Calculated properties

## reaction Rh(EtCp)(chd)* → Rh(cyclo[C(CHCH3)CHCHCHCH])(chd)* + H* on Rh(211) precovered with 1.1 (EtCp) per nm², 1.78 nm² cell, chd: 1,3-cyclohexadiene
rev-vdW-DF2 results
remark: DFT didn't follow the whole path
breaking C-H bond distance at the TS: 1.44 Å
absolute value of the transition-state imaginary frequency, frozen slab: 726 cm^-1
q_ads(TS), net Bader charge: -0.29 e
ZPE correction to Ea,fwd: -0.17 eV

## gaseous Ge(OH)(dmamp), name: (1-dimethylamino-2-methyl-2-propoxo)(hydroxo)germanium
G0W0@ωB97X-D3(BJ)//ωB97X-D3(BJ) results
remark: not checked against measurements
ionisation energy of occupied level 20, counted from the highest, degenerate levels grouped: 20.5 eV
ionisation energy of occupied level 21, counted from the highest, degenerate levels grouped: 22.1 eV
ionisation energy of occupied level 22, counted from the highest, degenerate levels grouped: 23.0 eV
ionisation energy of occupied level 23, counted from the highest, degenerate levels grouped: 23.7 eV
ionisation energy of occupied level 24, counted from the highest, degenerate levels grouped: 24.5 eV
ionisation energy of occupied level 25, counted from the highest, degenerate levels grouped: 29.1 eV

## ordered Hf₀.₅Zr₀.₅O₂ [Pc], Si–N complex (SiHf–NO), polar orthorhombic phase, Hf and Zr in alternate (001) planes, charge +2, spin 1/2, on the O site with 2 Hf and 2 Zr at a mean 2.19 Å, about C1 symmetry, nucleus: N with 1 O at 1.36 Å, 1 Si at 1.81 Å and 1 Zr at 2.39 Å, part of the defect and with the most spin
PBEsol on HSE06 geometries results
remark: the sign means little, as η is near 1
¹⁴N quadrupole coupling constant e²qQ/h: 4.82 MHz

## free-standing (110)-cut membrane of rutile-structured TiO₂ (P42/mnm) comprising 6 cationic layers, 2×1 cell, bare, doped with 2 Y for Ti and 1 O vacancy per 38 Å² cell, dopants in the outermost cation layer
PBEsol on r2SCAN+rVV10 geometries results
remark: the same calculation in r2SCAN+rVV10 missed its lab check; includes a lasting rearrangement of the host
segregation energy of Y dopants from mid-film sites (negative if energetically favourable): -0.338 eV per Y

## NbN [P-6m2], Ti migration by the vacancy mechanism, on Nb's site, paired with a vacancy of Nb, rich limits set by the pure elements or spontaneous vacancies, ignoring other compounds
optB86b-vdW on r2SCAN geometries results
remark: the same calculation in r2SCAN missed its lab check; diffusion in real samples may be far faster
activation energy of diffusion with equilibrium vacancies, Nb-rich: 6.53 eV
activation energy of diffusion with equilibrium vacancies, N-rich: 3.86 eV

## CH₃CCH* → CH₃CC* + H* on Al/Ru-terminated RuAl(110)
rev-vdW-DF2 results
remark: this method missed its lab check
activation energy from the adsorbed reactant: 1.06 eV
transition-state energy relative to the gas-phase reactant: -1.98 eV

## reaction HfCp(NH)Cl3* → Hf(HCl)CpNCl2* on Hf/N-terminated HfN(100)
RPBE//rev-vdW-DF2 results
remark: probably too high; no saddle, and the path may rise further; the top lies below the separated reactants or products
energy of the highest point on the proposed path relative to the adsorbed reactant: 2.94 eV

## reaction of aqueous HF with SiH(GeH₃)(OH)-H (a cluster model of SiGe) that breaks the Si-H bond, 3 further explicit waters, etchant at 1 mol/L, associative path
r2SCAN-D4/SMD//B3LYP-D4 results
remark: this method missed its lab check; the change with temperature is unreliable
decadic logarithm of the Eyring–Polanyi rate per bond in s⁻¹ at 80 °C with etchant at 1 mol dm⁻³: 4.1

## short-circuited capacitor of tetragonal P4mm KNbO₃(001) with TiN(001) electrodes, 16 cation planes thick, ending in NbO2 below and KO above, rock-salt TiN strained to fit the film, started as one domain, polarized toward the top interface, polarity named as it started
r2SCAN+rVV10 results
remark: not checked against measurements; the electrode is strained by up to 6.0%; the film split into two opposed domains, so its polarization and field are only means; carriers spilled into the film in r2SCAN+rVV10, so barriers and fields reflect a pinned band edge, not the interface; rough, as the potential in the film isn't linear
Ez in the film (+z along the out-of-plane polarization): -1.0 MV/cm

## a-InGaZnO₄ at a low density of 5.53 g/cm³, Ga atom (bonded to 5 O; 2.89 Å from the defect) at interstitial H (charge +1; as a hydroxyl; nearest metals In at 2.5 Å, In at 2.6 Å, Ga at 2.9 Å, In at 3.2 Å and In at 3.5 Å)
DFT-r2SCAN results
remark: not checked against measurements; a learned potential made the glass; without the cell's charged background, about 0.2 eV higher per unit of positive charge; with the core hole its sign may differ
initial-state Ga 1s core-level binding energy shift relative to the Ga average in the defect-free film: -0.33 eV
initial-state Ga 1s core-level binding energy shift relative to the same atom in the defect-free structure: 0.02 eV

## Ta2Si [I4/mcm], free-standing 0.84 nm diameter [110] nanowire, 30 atoms per repeat, as Ta20Si10, 300 K, current along the wire
PBEsol + non-self-consistent spin-orbit coupling on rescaled r2SCAN geometries results
remark: not checked against measurements; partly reconstructed from the ideal cut; run without spin, though it may be magnetic
ballistic conductance for a Fermi level shift of -0.2 eV: 1.78 G₀
ballistic conductance for a Fermi level shift of -0.1 eV: 1.86 G₀
ballistic conductance for a Fermi level shift of +0.1 eV: 2.32 G₀
ballistic conductance for a Fermi level shift of +0.2 eV: 1.49 G₀

## H-covered AlN(000-1), reaction GeH4(g) + H* → GeH3* + H2(g) (exchange with a surface group; the molecule's Ge atom gives one of its own H atoms to the leaving group, and takes the surface's) at a surface N atom, H on three top atoms in four, 1.00 nm² cell
RPBE//r2SCAN+rVV10 results
remark: not checked against measurements; a lower path may exist
activation barrier from an intermediate: 2.82 eV
ETS relative to the separated reactants: 2.83 eV
back-reaction barrier from the surface-bound products: 2.34 eV

## Ge(001)-2×1 with an outermost layer of Si, H-covered, reaction H* + H* → H2(g) (recombinative desorption) at neighbouring atoms of two dimers in one row (Si-H and Si-H), 2.56 nm² cell
HSE06-D3(BJ)//r2SCAN+rVV10 results
remark: r2SCAN+rVV10 missed its lab check on barriers
energy barrier: 2.34 eV
reverse barrier height with respect to the products in their adsorbed state: 0.10 eV
overall kinetic barrier for reaction and desorption (largest cumulative climb between any state and a later one): 2.34 eV

## hydroxylated monoclinic ZrO2(-111), with 4.5 bridging OH per nm², surface Zr atom (bonded to 6 O, and to Cl of the adsorbate; 1.7 Å below the adsorbate-free surface's top heavy atom; one of 2 alike) beside intact adsorbed Si(nPr)Cl3, coverage 0.75 per nm²
r2SCAN on r2SCAN+rVV10 geometries results
remark: partly dissociated, with a bond stretched by over 18%; at best metastable, as a reacted form is lower; a bond of the surface opens
ground-state partial charge on Zr from Bader analysis: 2.62 e
q_Bader(Zr) with the core hole (hole charge included): 2.66 e

## a-Ga-Zn-O (cation ratio Ga:Zn = 1:2), O atom (bonded to 1 Ga and 3 Zn at 1.87 to 2.14 Å), defect-free, quenched sample 5
HSE06 on r2SCAN geometries results
remark: such values missed their lab check; a learned potential made the glass
¹⁷O quadrupolar coupling constant C_Q: 2.45 MHz

## monoclinic HfO₂ [P2₁/c], vacancy–S complex (VHf–SO), charge -1, spin 1/2, on the O site with 3 Hf at a mean 2.08 Å, about C1 symmetry, nucleus: S with 1 O at 1.61 Å and 2 Hf at 2.77 to 3.30 Å, part of the defect and with the most spin
DFT-HSE06 results
remark: this charge is never the stable one; the isotropic part lacks core polarization
³³S principal hyperfine coupling constant of smallest magnitude: -33.4 MHz
³³S HFC tensor principal component (intermediate in magnitude): -37.9 MHz
largest-magnitude principal component of A(³³S): 182 MHz

## elementary step *Si₂H₆ → 2 *SiH₃ on Mo(110) in the presence of 1.7 preadsorbed (CH₃)₃CN species per nm², 1.75 nm² cell
harmonic transition-state theory on rev-vdW-DF2 results
remark: this method missed its lab check on clean surfaces' barriers; an adsorbed state may be short-lived; the path may rise further; only an estimate, as no saddle converged; further bonds break past the saddle
300 °C reverse rate constant per site at unit coverages, log10(k/s⁻¹): -28.1

## InP [F4̄3m], ordered alloy with Al substituting for 1 of 8 In atoms, neutral In7AlP8 cell of symmetry F-43m, in tension along [111], other stresses relaxed
DFT-r2SCAN results
true axial stress σt under 15% tensile strain: 12.9 GPa
true axial stress σt under 16.3% tensile strain: 13.0 GPa
true axial stress σt under 17.5% tensile strain: 13.0 GPa
true axial stress σt under 18.8% tensile strain: 12.5 GPa
true axial stress σt under 20% tensile strain: 11.9 GPa

## bilayer of GaSe-type GaInSe2 (Se-In-Ga-Se from the bottom) on ZrSe2 in AbC AbbA stacking, sites lettered from the bottom, anions in capitals, strained to a common lattice
rev-vdW-DF2 results
remark: not checked against measurements; sensitive to the choice of valence shells
perpendicular distance between facing atomic planes of neighbouring layers: 3.013 Å

## the gas-phase protolysis TaCp(CO)4 + N2H4 → Ta(NH2NH)(CO)4 + CpH
ωB97X-D3(BJ) results
new Ta–N bond length in the first product: 2.02 Å
Mayer's bond order for the new tantalum-nitrogen bond in the first-listed product: 1.38
net atomic charge of Ta in the first product by Hirshfeld partitioning: 0.28 e
r(H–C) for the bond formed in the second product: 1.11 Å
second-product Mayer bond order for the newly created H–C bond: 0.92

## ScN [Fm3̄m], (100) slab, 15.7 Å slab, relaxed in the 1×1 cell, cut between atomic planes 2.25 Å apart, with Sc and N outermost on both sides
DFT-r2SCAN results
remark: may be a surface state
ionization energy from the highest occupied level: 3.69 eV

## clean (100) facet of the cubic polymorph of TaN (distorted structure), C atom (bonded to 3 H and N; one of 10 alike) of intact adsorbed Ta(NMe2)5, coverage 0.65 per nm²
RPBE ΔSCF on r2SCAN+rVV10 geometries results
remark: not checked against measurements; the thin slab distorts; the surface is metastable, as it has a lower form; partly dissociated, with a bond stretched by over 18%; the slab is probably too thin, so it may be 0.4 eV off
C 1s BE shift (adsorbate-free surface WF added, ref. C bonded to 3 H and N in PDMAT gas): -1.41 eV

## (001)Ge/GeO₂ structure, Ge atom (bonded to 3 O at 1.86 to 1.92 Å; 0.0 Å from the defect's centre; 3.4 Å into the amorphous GeO2 from the interface) at a Ge dangling bond (backed by three O) (charge -1; 3.4 Å into the amorphous GeO2 from the interface) in a stack
DFT-HSE06 results
remark: one small model of the interface
IAO-derived net atomic charge q(Ge) in the ground state: 0.80 e

## AuSn [P6₃/mmc], NiAs-type structure, in shear on (0001) along [1-100], other stresses relaxed
DFT-r2SCAN results
strain energy at 14% shear strain: 32.9 meV atom⁻¹
strain energy at 17.5% shear strain: 45.0 meV atom⁻¹